Computed values

We ran an independent-particle absorption spectrum (r2SCAN+rVV10, shifted to HSE06's gap) on ZnP2S3 (space group P-1, No. 2) and found that its optical birefringence at 589 nm is 0.509, its n at 589 nm is 2.72 and its calculated blueshift of the optical absorption onset from the electronic band gap is 0.05 eV.

When BaAlGeH (space group P3m1, No. 156) is calculated with an independent-particle absorption spectrum (r2SCAN+rVV10, shifted to HSE06's gap), the optical birefringence at 589 nm is 1.108, the n at 589 nm is 4.61 and the calculated blueshift of the optical absorption onset from the electronic band gap is 0.43 eV.

When Ba3CaMoO7 (space group P21/m, No. 11) is calculated with an independent-particle absorption spectrum (r2SCAN, shifted to HSE06's gap), the optical birefringence at 589 nm is 0.030, the n at 589 nm is 2.19 and the calculated blueshift of the optical absorption onset from the electronic band gap is 0.28 eV.

When ordered Ba0.2Sr0.8O (space group I4/mmm, No. 139) is calculated with an independent-particle absorption spectrum (r2SCAN+rVV10, shifted to HSE06's gap), the optical birefringence at 589 nm is 0.002, the n at 589 nm is 1.89 and the calculated blueshift of the optical absorption onset from the electronic band gap is 0.62 eV.

When Na4Sn3F10 (space group C2/c, No. 15) is calculated with an independent-particle absorption spectrum (r2SCAN, shifted to HSE06's gap), the optical birefringence at 589 nm is 0.065, the n at 589 nm is 1.63 and the calculated blueshift of the optical absorption onset from the electronic band gap is 0.43 eV.

When ZnP3S3 (space group P-1) is calculated with an independent-particle absorption spectrum (r2SCAN+rVV10, shifted to HSE06's gap), the optical birefringence at 589 nm is 0.487, the n at 589 nm is 2.69 and the calculated blueshift of the optical absorption onset from the electronic band gap is 0.05 eV.

When SbAsP2 (space group Cm, No. 8) is calculated with an independent-particle absorption spectrum (r2SCAN+rVV10, shifted to HSE06's gap), the optical birefringence at 589 nm is 1.072, the n at 589 nm is 4.46 and the calculated blueshift of the optical absorption onset from the electronic band gap is 0.02 eV.

We ran an independent-particle absorption spectrum (r2SCAN+rVV10, shifted to HSE06's gap) on Cs2SnO2 (space group P212121, No. 19) and found that its optical birefringence at 589 nm is 0.087, its n at 589 nm is 2.10 and its calculated blueshift of the optical absorption onset from the electronic band gap is 0.01 eV.

We ran an independent-particle absorption spectrum (r2SCAN+rVV10, shifted to HSE06's gap) on SnNb2O6 (space group C2/c) and found that its optical birefringence at 589 nm is 0.340, its n at 589 nm is 2.65 and its calculated blueshift of the optical absorption onset from the electronic band gap is 0.13 eV.

When phosphorus sesquisulfide (P4S3) (space group R3m, No. 160) is calculated with an independent-particle absorption spectrum (r2SCAN+rVV10, shifted to HSE06's gap), the optical birefringence at 589 nm is 0.282, the n at 589 nm is 2.55 and the calculated blueshift of the optical absorption onset from the electronic band gap is 0.52 eV.

When RbCdSb (space group P63/mmc, No. 194) is calculated with an independent-particle absorption spectrum (r2SCAN+rVV10, shifted to HSE06's gap), the optical birefringence at 589 nm is 0.874, the n at 589 nm is 3.24 and the calculated blueshift of the optical absorption onset from the electronic band gap is 0.01 eV.

We ran an independent-particle absorption spectrum (r2SCAN, shifted to HSE06's gap) on MgTi5Sb2O16 (space group Cmmm, No. 65) and found that its optical birefringence at 589 nm is 0.206, its n at 589 nm is 2.31 and its calculated blueshift of the optical absorption onset from the electronic band gap is 0.57 eV.